| compound | space group | case | method | remark | electron effective mass [m_e] |
|---|---|---|---|---|---|
| ordered In$_{0.5}$Ga$_{0.5}$S | R3m | (0001)-plane biaxial strain: +1% | PBE+D3(BJ) | - | 0.15 |
| ordered Si$_{0.5}$Ge$_{2.5}$N$_{4}$ | Pm | biaxially strained by +1.5% in the (001) plane, cell otherwise fixed | vdW-DF2 | - | 0.28 |
| ordered AgTa$_{0.5}$Nb$_{0.5}$O$_{3}$ | R3 | biaxially strained by +2.4% in the (11$\bar{2}$0) plane, cell otherwise fixed | PBEsol | doubtful | 0.83 |
| SnGeO2 | - | sheet | r2SCAN | - | 0.92 |
| ordered Hf$_{0.5}$Ti$_{0.5}$O$_{2}$ | R$\bar{3}$m | pressure: 15 GPa | PBEsol | - | 0.86 |
| WSeTe | P$\bar{6}$m2 | (0001)-plane biaxial strain: -0.75% | rev-vdW-DF2 | - | 0.46 |
| Ca$_{2}$ScVO$_{6}$ | I4/m | - | r2SCAN+rVV10 | - | 1.04 |
| Sr2HfGeO6 | Fm-3m | - | r2SCAN+D3(BJ)-ATM | - | 0.89 |
| BiSbTe$_{3}$ | - | ultrathin sheet, under an in-plane biaxial strain of +1.5% | rSCAN | - | 0.10 |
| ZnSiO$_{3}$ | C2/m | under uniaxial strain of +3% in the [010] direction, other dimensions fixed | LDA | - | 0.33 |
| BaPbHf2O6 | Amm2 | - | PBE | - | 0.92 |
| ordered Hg$_{0.5}$Zn$_{0.5}$S | P3m1 | (11$\bar{2}$0)-plane biaxial strain: -1% | PBEsol | - | 0.07 |
| ordered Ge$_{1.5}$Si$_{1.5}$N$_{4}$ | P$\bar{6}$ | (0001)-plane biaxial strain: +1.5% | PBEsol | - | 0.35 |
| Pb$_{7}$CaZr$_{8}$O$_{24}$ | Pm$\bar{3}$m | - | PBE | - | 0.34 |
| CaCdAsI | Pmm2 | pressure: 1 GPa | AM05 | - | 0.22 |
| Li$_{2}$O | Fm$\bar{3}$m | pressure: 3 GPa | r2SCAN | - | 0.50 |